Crystal; Case; Method; Remark; ε(0/1+) − Ev [eV]; Donor ionization energy (0/1+) [eV]
monoclinic O2Zr; N interstitial, total magnetization (μB): 0 for q = +1, 1 for q = 0, metastable minimum for q = +1; DD-r²SCAN; one charge is never the lowest (negative U); 2.67; 3.34